DFT-LDA predicts that Pd<sub>8</sub>TaZr in Cmmm has a volume of 15.0 Å3/atom. GGA-PBEsol gives AlGa<sub>2</sub>As<sub>3</sub> in Cmc2<sub>1</sub> a volume of 22.8 Å3/atom. MACE-MPA-0 (machine-learned potential) predicts that Cd<sub>2</sub>ZnS<sub>2</sub>Se in I4mm has a volume of 20.7 Å3/atom. HSE12 predicts that Cd<sub>3</sub>Pt<sub>3</sub>Sc<sub>2</sub>Zr in Amm2 has a volume of 19.2 Å3/atom.